Ga4Pb (#125); WC; density of states within about 0.2 eV of the Fermi level: 0.450 states/eV per atom